Formula, Space group, Functional, Result
praseodymium iron garnet (Fe5Pr3O12), -, r²SCAN+U, net magnetic moment excluding 4f moments 5 μB per formula unit; μ₀M (excl. 4f moments) 0.23 T
OsHo6O12, "R-3, No. 148", r2SCAN meta-GGA, net magnetic moment excluding 4f moments 0.00 μB per formula unit
Cu3HoBa2O6, "P4/mmm, No. 123", r2SCAN meta-GGA, net magnetic moment excluding 4f moments 0.00 μB per formula unit
Tm9Fe10Ge10, Immm, r2SCAN meta-GGA, net magnetic moment excluding 4f moments 0.00 μB per formula unit